DFT results

Calculations on a free-standing (111) slab, 1.83 nm thick, of TiN (space group #225) (15 atomic layers, both faces Ti-terminated) with PBEsol on rescaled r2SCAN geometries yield a density of states at the Fermi level of 0.417 states/(eV atom).